Computed values

We ran HSE on CsMnP2Se7 (C2) and found that its computed band gap is 0.00 eV.
When Rb6IBr2Cl3 (C2/m) is calculated with HSE, the computed band gap is 5.01 eV.
We ran r²SCAN on Ba2PdNbO6 (Fm-3m) and found that its computed band gap is 0.00 eV.
When Hf2ON2 (P1) is calculated with HSE, the computed band gap is 3.17 eV.